{"formula": "Na2Se6TiV2", "sg": "No. 2", "xc": "r2SCAN", "nearest neighbours (V–Se) [Å]": 2.47, "nearest neighbours (Ti–Se) [Å]": 2.54, "nearest neighbours (Na–Se) [Å]": 2.93}
{"formula": "Al2IrPdSn2Y3", "sg": "No. 38", "xc": "r2SCAN", "nearest neighbours (Ir–Al) [Å]": 2.60, "nearest neighbours (Y–Ir) [Å]": 2.67, "nearest neighbours (Pd–Al) [Å]": 2.76, "nearest neighbours (Pd–Sn) [Å]": 2.80}
{"formula": "Ga2Pd2Sc", "sg": "No. 59", "xc": "r2SCAN", "nearest neighbours (Pd–Ga) [Å]": 2.48, "nearest neighbours (Sc–Pd) [Å]": 2.99}
{"formula": "Sr3CuIn3", "sg": "C2/m", "xc": "r2SCAN", "nearest neighbours (Cu–In) [Å]": 2.73, "nearest neighbours (In–In) [Å]": 3.09, "nearest neighbours (Sr–Cu) [Å]": 3.21, "nearest neighbours (Sr–In) [Å]": 3.41}